r²SCAN+U gives VFeO3 in R-3, rhombohedral a ΔEf of -2.12 eV per atom.